Simulation summary

| formula | symmetry | system | method | result | experiment |
|---|---|---|---|---|---|
| Ba2 Cu2 Hg1 La2 O10 Si1 | Fmm2 | - | hybrid DFT (HSE06) | calculated band gap E_g 2.11 eV | - |
| AgIn2AsTe2 | I-4m2 | - | r2SCAN+rVV10 | formation enthalpy -0.33 eV per atom | - |
| B4 Ce1 Co6 Y1 | P6/mmm | - | DFT (r2SCAN) | bulk modulus B_0 212 GPa | - |
| Bi1 Br1 H2 Na6 | Fm-3m | - | a fit to the RPA's screening (on r2SCAN's bands) | range-separation parameter 1.04 Å⁻¹ | - |
| Hg2 I6 Ti1 | P-1 | compare: mixture | DFT (LDA) | volume in the local-density approximation 32.70 Å^3/atom; energy of formation ΔE_f (DFT-LDA) -0.441 eV per atom | - |
| Cs1 Ga1 S6 Sn2 | P1 | - | r2SCAN+rVV10 | net magnetic moment μ 0.00 μB per atom | - |
| Ca1 Hf1 O6 Sr3 | R-3c | compare: mixture | LDA against the same mixture | energy above the competing phase assemblage in the local-density approximation 41 meV/atom | - |
| trimagnesium dibismuthide (Mg3Bi2) | P-3m1 | - | HSE06+D3 | V/N 26.0 Å^3/atom | - |
| LuBiO2Cl2 | P4mm | - | DFT (r2SCAN) | formation enthalpy -2.36 eV per atom | - |
| CaAlSiH | P3m1 | - | DFT-PBE | net magnetic moment μ 0.00 μB per atom | - |
| CdI2-type TiCl2 | P-3m1 | - | r2SCAN+rVV10 | D_calc 3.03 g/cm3; E_compound − E_competing phases 20 meV/atom; E_coh 4.38 eV per atom | density = 3.13 g/cm³ (298 K, printed as relative density) |
| alpha-BaZn2As2 | Pnma | - | r2SCAN+D3 | D_calc 6.12 g/cm3; E_compound − E_competing phases -120 meV/atom | - |
| nickel monotelluride (NiTe) | R-3m | - | the RPA on formation and cohesion (on PBEsol's orbitals) | ΔE_f^RPA -0.16 eV per atom | NiTe (P63/mmc): formation enthalpy = -39 kJ/mol (298 K) |
| Al1 Co3 Fe1 Si1 | Immm | - | DFT-PBE | maximum magnetic moment on an individual atom 2.83 Bohr magnetons; spontaneous magnetization 1.03 T; abs(P(E_F)) 71 %; min(E_non-FM) − E_FM 78 meV per magnetic atom | - |
| CrAsS8 | P1 | - | DFT-PBE | V/N 30.5 Å^3/atom | - |
| Mo1 Ta1 Te4 | Pmma | - | r2SCAN+rVV10 | formation enthalpy -0.35 eV per atom | - |